* isolated neutral Ne–Lu diatomic system, lowest state found, E(AB) − E(A) − E(B): scalar-relativistic PBE0 (remark: not checked against measurements) interatomic potential energy U(r) at r = 0.6 Å 563.1 eV, interatomic potential energy U(r) at r = 0.7 Å 317.6 eV, interatomic potential energy U(r) at r = 0.8 Å 187.5 eV, interatomic potential energy U(r) at r = 0.9 Å 116.7 eV, interatomic potential energy U(r) at r = 1 Å 75.11 eV, interatomic potential energy U(r) at r = 1.1 Å 49.24 eV
* amorphous SiO$_{2}$ with a surface OH concentration of 4.1 × 10¹⁴ cm⁻², etch step (*O)2SiF(OH) + HF(g) + H2O(g) → (*O)SiF2(OH) + *OH + H2O(g) (HF breaking the Si-O back bond, with H2O as the proton's relay), initial bond lengths at one Si site: Si–F 1.59 Å, Si–O 1.59, 1.61, 1.63 Å, cell area 1.45 nm²: ωB97M-V//r2SCAN+rVV10 with a CCSD(T) cluster correction (remark: r2SCAN+rVV10 missed its lab check on barriers; one patch of a glass that a learned potential made; one site of one small amorphous model; the reference surface relaxed to a lower form; the surface is metastable, as it has a lower form) E$_{a}$ (relative to an intermediate) 0.30 eV, transition-state energy vs. reactants at infinite separation -0.71 eV, barrier for the reverse step, starting from an intermediate 0.31 eV
* isolated neutral Ca–In diatomic system, lowest electronic state found, unrestricted calculation: scalar-relativistic r2SCAN number of spin-up minus spin-down electrons with the atoms 0.25 Å apart 1, number of spin-up minus spin-down electrons with the atoms 0.3 Å apart 1, number of spin-up minus spin-down electrons with the atoms 0.35 Å apart 1, number of spin-up minus spin-down electrons with the atoms 0.4 Å apart 1, number of spin-up minus spin-down electrons with the atoms 0.45 Å apart 1, number of spin-up minus spin-down electrons with the atoms 0.5 Å apart 3
* H_i in a-In-Zn-O (In:Zn = 1:2), 156-atom supercell, sample 1, E$_{F}$ at the CBM, referenced to ½H$_{2}$: DD-PBE0 (remark: a learned potential made the glass; the activation energy is too high, to judge by measurements) E$_{f}$ + E$_{m}$ (lowest formation energy, long-range migration barrier), q = +1 0.40 eV
* bare ruthenium(0001), reaction HexSH → C6H13S* + H* (HexSH = hexanethiol), in-plane cell area 1.01 nm², pressure of the gas 10 Pa: transition-state theory on optB88-vdW//r2SCAN+rVV10 (remark: r2SCAN+rVV10 missed its lab check on sticking probabilities; an upper limit; no saddle was found) decadic logarithm of the reaction probability per incident molecule at 250 °C 0.0
* gas-phase reaction CH3NC(CH3)NCH2 → CH3NCCH2 + CH2NH: transition-state theory on r2SCAN-D4//PBE0-D3(BJ) with Lindemann falloff (remark: the same calculation in ωB97M-V missed its lab check on main-group rates) log10 of the first-order rate constant in s⁻¹ at 300 °C under 100 Pa of N$_{2}$ -11.5
* bare C54-TiSi2(001), reaction RuO4 → Ru* + O* + O* + O* + O* (in which further bonds part too), 1.57 nm² cell: rev-vdW-DF2//r2SCAN+rVV10 (remark: not checked against measurements; other bonds change too; the slab has a lower form) reaction energy with the products still adsorbed and the surface annealed, referenced to the separated reactants -11.70 eV
* amorphous Al2O3 with 7.2 OH per nm², reaction aniline → NHPh* + H* (by N-H scission), 1.11 nm² cell: optB88-vdW//r2SCAN+rVV10 (remark: r2SCAN+rVV10 missed its lab check on barriers; one patch of a glass that a learned potential made; other bonds change too; the slab has a lower form) activation energy from the adsorbed state 1.37 eV, E$_{TS}$ − E(separated reactants) -0.15 eV
* hydrogenated amorphous silicon carbonitride (SiCN:H) with 39% H (modelled as Si36N22C28H54), reaction Si-CH3 + CH3OH → Si-OCH3 + CH4 of one molecule with one Si-CH3 bond, at one 1.87 Å bond picked as typical, with the attacked Si bonded to 1 H and 3 C, and the leaving C to 3 H and 1 Si at angles of 105°, 113° and 114° to the bond: r2SCAN+rVV10 (remark: this method missed its lab check on reaction energies; the glass is a bond-switching model) Gibbs free energy of reaction at 25 °C with the byproduct released to the gas phase and each gas at 1 bar -1.25 eV, Gibbs free energy of reaction at 400 °C with the byproduct released to the gas phase and each gas at 1 bar -1.17 eV, Gibbs free energy of reaction at 900 °C with the byproduct released to the gas phase and each gas at 1 bar -1.04 eV
* clean (111) surface of copper, F atom (bonded to 3 Cu of the surface) of reacted ClF (split into F (on Cu) and Cl (on Cu)), at a coverage of 1.14/nm²: RPBE ΔSCF on r2SCAN+rVV10 geometries (remark: its lab check passed, but had no case like this; other products may be lower) F 1s core-electron binding energy (CEBE) from E$_{F}$ on a scale anchored to one measured line 683.11 eV
* amorphous GaZnO_x (Ga/Zn = 1/1), Ga atom (neighbours O at 1.81, 1.81, 1.84 and 1.92 Å; nearest metal Zn at 2.90 Å; 3.27 Å from the defect) at an O vacancy (charge +1; the missing O was bonded to 1 Ga and 2 Zn; nearest metals Ga at 1.6 Å, Zn at 1.6 Å, Zn at 2.5 Å, Ga at 3.3 Å and Ga at 3.3 Å): HSE06 on r2SCAN geometries (remark: a learned potential made the glass; this form is never the stable one in HSE06) site-projected s spin magnetisation (PAW sphere) 0.002 electrons, p-electron spin moment of the atom within its PAW sphere 0.002 electrons, on-site d spin population (PAW sphere) 0.002 electrons
* glassy InGaZnO$_{4}$, H on metal at an O vacancy holding two H (charge +2): r²SCAN (remark: such values missed their lab check, which had only other elements; a learned potential made the glass; some sites aren't minima in HSE06; some sites include a lasting rearrangement of the glass) ²H nuclear quadrupole coupling constant C_Q (mean absolute value, 15 sites) 0.053 MHz, min abs(C_Q) for ²H over 15 sites 0.025 MHz, highest absolute value of C_Q(²H) across 15 sites 0.073 MHz, 1σ variation over 15 sites in the unsigned ²H NMR quadrupolar coupling C_Q 0.012 MHz, size of the quadrupole coupling C_Q of ²H (mean over the 4 sites where it's bonded to 2 In) 0.047 MHz, size of the quadrupole coupling C_Q of ²H (mean over the 4 sites where it's bonded to 1 In and 1 Ga) 0.056 MHz
* pseudomorphic Au film on Mo(100): GGA-PBEsol (remark: the same calculation in r2SCAN+rVV10 missed its lab check on wetting) layer 1 addition energy per atom, relative to the equilibrium bulk metal (negative: wets) -0.78 eV, layer 2 addition energy per atom, relative to the equilibrium bulk metal -0.02 eV, layer 3 addition energy per atom, relative to the equilibrium bulk metal 0.04 eV, excess surface energy of the monolayer-covered substrate over the bare substrate, bulk-metal reference -1.28 J/m^2, binding energy per atom of the first monolayer relative to free atoms (positive = bound) 4.52 eV, first-monolayer subsurface energy relative to the surface overlayer, per atom (negative if burial is favoured) 2.20 eV
* transition state 2 of the aqueous-phase Si(OSiH$_{3}$)F$_{2}$-OSiH$_{3}$ + HF reaction (Si–O scission, cluster model of SiO$_{2}$), no further explicit waters, etchant at 1 mol/L, associative path; at this point: Si-O breaks: ωB97M-V/SMD//B3LYP-D4 WBI of the Si–O bond to the leaving group 0.21, central Si atomic charge (IAO) 2.08 e, IAO atomic charge on the departing O atom -0.84 e
* oxygen vacancy in amorphous indium–zinc oxide (In:Zn atomic ratio 1:1), 162-atom supercell, sample 1, E$_{F}$ at the CBM, referenced to ½O$_{2}$: r²SCAN (remark: a learned potential made the glass; not checked against measurements) E$_{f}$ at the most stable site (q = 0) 2.58 eV
* gaseous CoCl2(OMe2), name: dichloro(dimethyl ether)cobalt: binary-encounter-Bethe (BEB) theory on Hartree-Fock orbitals with an ωB97M-V threshold (remark: not checked against measurements; Hartree-Fock's electronic state may differ from DFT's) total EI cross section (70 eV) 15.7 Å², total EI cross section (100 eV) 15.5 Å², total EI cross section (200 eV) 12.8 Å², total EI cross section (500 eV) 7.79 Å², total EI cross section (1000 eV) 4.82 Å²